compound & space group & system & lab value & method & remark & ΔE$_f$ [eV per atom] \\
\hline
Hf$_2$W$_2$C$_3$ & R$\bar{3}$m & - & - & PBE+rVV10L & doubtful: it includes the strain energy of another functional's geometry & -0.26 \\
aluminum nitride & P$\bar{6}$m2 & - & AlN (P63mc): formation enthalpy = -318 kJ/mol (298.15 K) & rSCAN & - & -0.75 \\
MoSiC2 & P3m1 & - & - & PBE & - & 0.19 \\
Ni$_3$Cd$_2$Ga & P4/mmm & - & - & PBE & - & -0.12 \\
rutile NbO2 & P42/mnm & - & formation enthalpy = -797 kJ/mol, or -2.75 eV/atom (rutile type) & LAK & doubtful: it includes the strain energy of another functional's geometry & -2.85 \\
TlSe-type thallium monosulfide & - & - & formation enthalpy = -52.72 kJ/mol (298 K) & PBE & - & -0.22 \\
R-phase bismuth ferrite & - & - & - & r2SCAN & doubtful: it includes the strain energy of another functional's geometry & -1.47 \\
ordered GaP$_{0.375}$As$_{0.625}$ & Amm2 & - & - & r2SCAN & - & -0.48 \\
SnSi4Ge5 & R3m & - & - & PBE & - & 0.07 \\
Ga2BiI & P-6m2 & - & - & rev-vdW-DF2 & - & -0.11 \\
MoCo$_2$NiSi$_8$ & R3m & - & - & PBE & - & -0.32 \\
IrCoSi$_2$ & P2$_1$ & - & - & MACE-MPA-0 (machine-learned potential) & - & -0.60 \\
LaY4N5 & R-3m & - & - & vdW-DF-cx & doubtful: it includes the strain energy of another functional's geometry & -1.84 \\
CsHfBr3 & P63/mmc & - & - & LAK & doubtful: it includes the strain energy of another functional's geometry & -1.56 \\
HfTiNb$_2$Si$_4$ & Pmmm & - & - & rev-vdW-DF2 & - & -0.39 \\
Bi$_2$Fe$_2$Co$_2$O$_9$ & P2$_1$/c & - & - & PBE+U & - & -1.54 \\
WCr$_3$O$_{12}$ & Pm & - & - & r2SCAN+rVV10 & doubtful: it includes the strain energy of another functional's geometry & -1.74 \\
Mg$_2$BiCl & R3m & - & - & PBE+D3(BJ) & - & -0.63 \\
GeSi2C2Sn & Imm2 & - & - & WC & doubtful: it includes the strain energy of another functional's geometry & 0.19 \\
BiSbTe3 & - & sheet & - & r2SCAN & - & -0.17 \\
BiIn$_3$Se$_3$Te$_3$ & - & sheet & - & rSCAN & - & -0.44 \\
ZrTaSi$_2$ & Pmmm & - & - & PBEsol & - & -0.43 \\
Mg3GdP2As & P63/mmc & - & - & PBE+U & - & -0.85 \\
Cs4GaPCl12 & R-3m & - & - & SevenNet-0 (machine-learned potential) & doubtful: it relaxed to a cell whose proportions differ from the given one's by over 8% & -1.43 \\